First-principles data

We ran r2SCAN with semicore states on an In atom (bonded to 5 O at 2.06 to 2.25 Å) in amorphous InGaZnO<sub>4</sub> (a-InGaZnO<sub>4</sub>) (defect-free, quenched sample 4) (remark: such values missed their lab check, which had only other elements; a learned potential made the glass) and found that its quadrupole coupling constant C_Q of ¹¹⁵In is -191 MHz.